Calculated properties

DFT (PBE) run on LiNbO₃, (0001) film, about 9 Å thick, with K for the outermost Li finished: valence band maximum below the vacuum level = 3.31 eV
DFT (PBE) run on SrZnPF (P4/nmm), (100) face, 4.0 Å film finished: valence band maximum below the vacuum level = 4.44 eV
DFT (PBEsol) run on ordered Ge₀.₅Si₀.₅O₂ (Cmmm), (010) face, 12.3 Å film finished: valence band maximum below the vacuum level = 7.81 eV
r2SCAN meta-GGA run on ferroelectric NaNO₂, (010) face, 13.7 Å film finished: valence band maximum below the vacuum level = 6.58 eV
DFT (PBE) run on InAl2N3, (11-20) film, about 10 Å thick (on the ordered crystal's own axes), with Ga for the outermost In finished: valence band maximum below the vacuum level = 5.52 eV
DFT (PBEsol) run on TiSnO₄ (I4̄m2), (100) face, 7.7 Å film finished: valence band maximum below the vacuum level = 7.15 eV
HSE06 hybrid DFT run on ordered Sn₀.₅Ge₀.₅O₂, (001) film, about 8 Å thick ({101} on the underlying tetragonal axes), with S for the outermost O finished: valence band maximum below the vacuum level = 6.94 eV
DFT (PBEsol) run on ordered Ge₀.₈Si₀.₂ (C2/m), (100) face, 5.7 Å film, hydrogen-capped finished: valence band maximum below the vacuum level = 4.94 eV
PBE0@PBE run on BN, (110) film, about 8 Å thick finished: valence band maximum below the vacuum level = 7.89 eV
DFT (PBE) run on HfSiC₂ (R3m), (112̄0) face, 5.0 Å film finished: valence band maximum below the vacuum level = 3.68 eV
DFT (PBEsol) run on rock salt TlBr, (110) face, 13.9 Å film finished: valence band maximum below the vacuum level = 5.29 eV
HSE06 hybrid DFT run on HfTiO4 (I-4m2), (100) surface, 9.7 Å film finished: valence band maximum below the vacuum level = 7.44 eV